DFT results

Compound & Symmetry & System & Functional & Remark & Result \\
\hline
CaPdAuAg & I-4m2 & (100) surface, slab thickness = 4.2 Å & PBEsol & - & density of states within about 0.2 eV of the Fermi energy 0.327 states/eV per atom \\
Ta$_{2}$Al$_{3}$ & Fdd2 & (100) surface, slab thickness = 4.6 Å & LDA & - & density of states within about 0.2 eV of the Fermi energy 0.694 states/eV per atom \\
L12 Pd$_{3}$Cu & - & - & HISS & - & density of states within about 0.2 eV of the Fermi energy 0.667 states/eV per atom \\
ScAuZnAl & - & (110) film, about 9 Å thick, with Cd for the outermost Zn & PBEsol & - & density of states within about 0.2 eV of the Fermi energy 0.420 states/eV per atom \\
Ta$_{3}$Al & Cmcm & (010) surface, slab thickness = 14.2 Å & HISS+SOC & - & density of states within about 0.2 eV of the Fermi energy 0.503 states/eV per atom \\
TiMo$_{6}$ & Fmmm & (100) surface, slab thickness = 7.8 Å & PBEsol & - & density of states within about 0.2 eV of the Fermi energy 0.992 states/eV per atom \\
HfSbTe$_{4}$ & C2/m & - & vdW-DF3-opt2 & - & density of states within about 0.2 eV of the Fermi energy 0.463 states/eV per atom \\
Ag2Sn & - & (100) film, about 7 Å thick & HSE06 & - & density of states within about 0.2 eV of the Fermi energy 0.338 states/eV per atom \\
AuAgCu$_{2}$ & Pmmm & - & HSE06 & - & density of states within about 0.2 eV of the Fermi energy 0.239 states/eV per atom; mean carrier speed at the Fermi energy 12.32 10⁵ m/s \\
Au$_{2}$Al & Pnma & (001) surface, slab thickness = 4.4 Å & r2SCAN & doubtful & density of states within about 0.2 eV of the Fermi energy 0.497 states/eV per atom \\
Mg$_{2}$In$_{7}$ & P-31m & - & r2SCAN & doubtful & density of states within about 0.2 eV of the Fermi energy 0.320 states/eV per atom \\
In2Te3 & R-3c & - & PBEsol & - & density of states within about 0.2 eV of the Fermi energy 0.119 states/eV per atom \\
ScPt2Zn & I-4m2 & - & HSE06 & - & density of states within about 0.2 eV of the Fermi energy 0.262 states/eV per atom; mean carrier speed at the Fermi energy 7.444 10⁵ m/s \\
Ni$_{2}$AuInSb & P3m1 & - & HSE06 & - & density of states within about 0.2 eV of the Fermi energy 0.276 states/eV per atom \\
PtPd$_{3}$P & C2/m & (110) surface, slab thickness = 10.6 Å & MVS & - & density of states within about 0.2 eV of the Fermi energy 0.478 states/eV per atom \\
Ta$_{4}$W$_{2}$Mo$_{3}$ & P-3m1 & (10-10) surface, slab thickness = 15.6 Å & r2SCAN & - & density of states within about 0.2 eV of the Fermi energy 0.758 states/eV per atom \\